Computed values

## (2×1)-reconstructed Si(100) surface with each dimer atom capped by one H, O atom (in C6H14O3V; bonded to V) of the adsorbed product of the step Si-H* + VO(OiPr)3 → Si-VO(OiPr)2* + iPrOH, coverage = 0.85/nm2
r2SCAN+rVV10 results
remark: the product may have lower forms
O-V bond distance: 1.59 Å
z − z(top heavy atom of the adsorbate-free surface): 2.8 Å